With DFT-r2SCAN, we obtain for Bi6TiV2O16 (space group C2) a bismuth 6s occupation number per atom of 1.8, an occupied Bi 6s band centre relative to the VBM of -7.97 eV, a bismuth 6p occupation number per atom of 1.3, an occupied Bi 6p band centre relative to the VBM of -3.38 eV, a titanium 3d occupation number per atom of 1.9 and an occupied Ti 3d band centre relative to the VBM of -3.40 eV.
Calculations on V₂Ni₉As (space group P4/mmm) with DFT-r2SCAN yield a vanadium 3d occupation number per atom of 3.9, a centre of gravity of the occupied V 3d states with respect to the Fermi energy of -2.98 eV, a nickel 3d occupation number per atom of 8.8, a centre of gravity of the occupied Ni 3d states with respect to the Fermi energy of -2.45 eV, an arsenic 4s occupation number per atom of 1.7 and a centre of gravity of the occupied As 4s states with respect to the Fermi energy of -12.69 eV.
Calculations on MnFe₂ZnC (space group P4/mmm) with DFT-r2SCAN yield a manganese 3d occupation number per atom of 5.7, a centre of gravity of the occupied Mn 3d states with respect to the Fermi energy of -2.80 eV, an iron 3d occupation number per atom of 6.7, a centre of gravity of the occupied Fe 3d states with respect to the Fermi energy of -2.78 eV, a zinc 3d occupation number per atom of 10 and a centre of gravity of the occupied Zn 3d states with respect to the Fermi energy of -7.36 eV.
Calculations on Tl₃NbS₄ (space group P1̄) with r²SCAN+rVV10 yield a thallium 6s occupation number per atom of 1.9, an occupied Tl 6s band centre relative to the VBM of -3.73 eV, a thallium 6p occupation number per atom of 0.9, a niobium 4d occupation number per atom of 3.8, a sulfur 3p occupation number per atom of 4.5 and an occupied S 3p band centre relative to the VBM of -1.71 eV.